Simulation summary

r²SCAN+U+rVV10 gives NiIBr in P6_3mc, No. 186 a mn* parallel to the (001) plane of 2.7 m₀.
DFT (r2SCAN) gives FrCuF4 in P4/mbm, No. 127 a formation energy per atom of -2.16 eV per atom.
r²SCAN+rVV10 predicts that Sr2PaScSb4 in P2/m, No. 10 has a mean net atomic charge of Sr from Bader analysis of 1.40 e, a mean net atomic charge of Pa from Bader analysis of 1.70 e, a mean net atomic charge of Sc from Bader analysis of 1.61 e and a mean net atomic charge of Sb from Bader analysis of -1.53 e.
DFT (r2SCAN) predicts that ZrPt2Zn2 in I4/mmm, No. 139 has a ρλ along the worst axis of 21.6 ×10⁻¹⁶ Ω m².
DFT (r2SCAN) predicts that LaNi2Bi2 in P4/nmm, No. 129 has an optical reflectivity R at 450 nm of 41 %, an optical reflectivity R at 550 nm of 47 %, an optical reflectivity R at 633 nm of 51 % and an optical reflectivity R at 650 nm of 51 %.
DFT (r2SCAN) gives CaGaO(BO3) in Ccc2, No. 37 a shear modulus G of 27.1 GPa, a modulus of elasticity of 73.6 GPa, a Poisson's ratio ν of 0.36, a ρ of 3.26 g/cm3, a bulk modulus B of 87.5 GPa and an A^U of 1.3.
DFT (r2SCAN) predicts that Y6GaSe3S2 in C2/m, No. 12 has an interband part of Im ε(ω) at a photon energy of 0.5 eV of 20, an interband part of Im ε(ω) at a photon energy of 0.75 eV of 11, an interband part of Im ε(ω) at a photon energy of 1 eV of 7.1, an interband part of Im ε(ω) at a photon energy of 1.25 eV of 6.4, an interband part of Im ε(ω) at a photon energy of 1.5 eV of 8.6 and an interband part of Im ε(ω) at a photon energy of 2 eV of 6.6.
DFT (r2SCAN) predicts that YMnAl4 in Pmma, No. 51 has a mean net atomic charge of Y from Bader analysis of 1.52 e, a mean net atomic charge of Mn from Bader analysis of -3.48 e and a mean net atomic charge of Al from Bader analysis of 0.49 e.
DFT (r2SCAN) predicts that Ca3Pd7Al2 in R-3m, No. 166 has an EFG Vzz (Al) of -3.16 ×10²¹ V/m², a ηQ(Al) of 0.00, an Al quadrupolar coupling magnitude of 11.2 MHz and a highest zero-field quadrupole resonance frequency of the Al nuclei of 3.36 MHz.
DFT (r2SCAN) predicts that alpha-GdC2 (remark: metallic, and in good metals electrons carry most of the heat) has a Pugh's ratio B/G of 2.49, a longitudinal elastic wave velocity (vl) of 5.00 km s⁻¹, a transverse sound velocity of 2.56 km s⁻¹, a Debye velocity of 2.87 km s⁻¹, a Debye temp. of 350 K and a κ_min of 0.95 W/(m K).
DFT (r2SCAN) gives CdIn2GeN4 in I-42m, No. 121 a N quadrupolar coupling magnitude of 1.17 MHz and a highest zero-field quadrupole resonance frequency of the N nuclei of 1.12 MHz.
DFT (r2SCAN) gives Ta2Se3 in C2/m, No. 12 a minimum Ta–Se interatomic distance of 2.58 Å.
r²SCAN+rVV10 gives RbTlBr2Cl in I4/mcm, No. 140 a formation energy per atom of -1.31 eV per atom.
DFT (r2SCAN) predicts that Zn3Ga in P2_1/m, No. 11 has an unscreened Drude plasma energy of 9.06 eV, a minimum Drude plasma frequency over polarization directions of 6.55 eV, a lowest plasmon frequency of 12.64 eV, a plasmonic quality factor −ε1/ε2 at 633 nm of 0.47, a solar absorptance of an opaque sample of 21 % and a visible transmittance T_vis at a film thickness of 10 nm of 10 %.
r²SCAN+rVV10 gives C2H3Cl3 in Pnma, No. 62 a CBM effective mass of 1.60 m₀.
DFT (r2SCAN) predicts that LaIrGaN in P4/nmm, No. 129 has a DOS at EF with SOC of 0.34 per eV per atom.
r²SCAN+rVV10 gives C10H12N4O5S2Zn in C2/c, No. 15 a minimum O–H interatomic distance of 0.99 Å, a minimum N–H interatomic distance of 1.02 Å, a minimum C–H interatomic distance of 1.08 Å, a minimum C–O interatomic distance of 1.25 Å, a minimum C–N interatomic distance of 1.33 Å and a minimum C–C interatomic distance of 1.35 Å.
DFT (r2SCAN) gives Mg4RhIn3 in P4/mmm, No. 123 a reflectance dip wavelength of 520 nm and a reflectance at the local minimum of the reflection spectrum of 68 %.
DFT (r2SCAN) predicts that Mg2CoNiAs2 in Ibam, No. 72 has a mean net atomic charge of Mg from Bader analysis of 1.62 e, a mean net atomic charge of Co from Bader analysis of -0.16 e, a mean net atomic charge of Ni from Bader analysis of -0.29 e and a mean net atomic charge of As from Bader analysis of -1.40 e.
DFT (r2SCAN) gives Ba2Si3O8 in P2_1, No. 4 a shear modulus G of 34.7 GPa, a modulus of elasticity of 87.9 GPa, a Poisson's ratio ν of 0.27, a ρ of 3.96 g/cm3, a bulk modulus B of 62.3 GPa and an A^U of 0.21. In experiments on Ba2Si3O8 (P21/c), the density is 3.93 g/cm³.
hybrid DFT (HSE06) gives Rb4BaSi3O9 in Ama2, No. 40 a calculated smallest direct band-gap energy Eg,dir of 5.88 eV and a calculated band gap including spin-orbit coupling of 5.88 eV.
DFT (r2SCAN) gives ScHf2P in Cmcm, No. 63 a μ_Sc of 0.18 μ_B and a μ_Hf of 0.09 μ_B.
DFT (r2SCAN) predicts that La2Ru2Cu in Immm, No. 71 has an optical reflectivity R at 450 nm of 56 %, an optical reflectivity R at 550 nm of 54 %, an optical reflectivity R at 633 nm of 54 % and an optical reflectivity R at 650 nm of 55 %.
DFT (r2SCAN) predicts that Y5PdAu4 in P4/mmm has an EFG Vzz (Pd) of -0.42 ×10²¹ V/m², a ηQ(Pd) of 0.00, a Pd quadrupolar coupling magnitude of 6.77 MHz and a highest zero-field quadrupole resonance frequency of the Pd nuclei of 2.03 MHz.
DFT (r2SCAN) predicts that Pd2PtSe4 in Imma, No. 74 has a plasma frequency of 2.18 eV, a root mean square (RMS) electron velocity on the Fermi surface of 3.33 ×10⁵ m/s, a ρλ of 36.4 ×10⁻¹⁶ Ω m², a minimum plasma energy ħω_p of 2.09 eV, a maximum plasma frequency of 2.31 eV and a ρ0λ along the best axis of 32.9 ×10⁻¹⁶ Ω m².
DFT (r2SCAN) predicts that LaNiIr in C2/m, No. 12 has a mean net atomic charge of La from Bader analysis of 1.38 e, a mean net atomic charge of Ni from Bader analysis of -0.35 e and a mean net atomic charge of Ir from Bader analysis of -1.02 e.
DFT (r2SCAN) gives Cs2Na2B10O17 in C2/c, No. 15 a Pugh's ratio B/G of 1.48, a longitudinal elastic wave velocity (vl) of 4.82 km s⁻¹, a transverse sound velocity of 2.88 km s⁻¹, a Debye velocity of 3.18 km s⁻¹, a Debye temp. of 411 K and a κ_min of 1.1 W/(m K).
DFT (r2SCAN) predicts that SmPdAs in P63mc has an unscreened Drude plasma energy of 1.63 eV, a minimum Drude plasma frequency over polarization directions of 1.11 eV, a lowest plasmon frequency of 13.79 eV, a solar absorptance of an opaque sample of 52 %, a visible transmittance T_vis at a film thickness of 10 nm of 23 % and a spectral width of the indefinite-permittivity range of 0.00 eV.
r²SCAN+U predicts that LiTlNpCl6 in P-31c, No. 163 has a distance to the convex hull of 1 meV/atom and a ρ of 3.96 g/cm3.
r²SCAN+U predicts that FrMgCoF6 in Imma, No. 74 has a magnetization M of 0.00 Bohr magnetons per atom.
DFT (r2SCAN) predicts that La3Zn8Ga3 in C2/m, No. 12 has an elastic constant C46 of -4.5 GPa.
DFT (r2SCAN) gives K2ScTe3O12 in R-3m, No. 166 a net magnetization of 0.043 T and a spin polarization P at the Fermi energy of -99 %.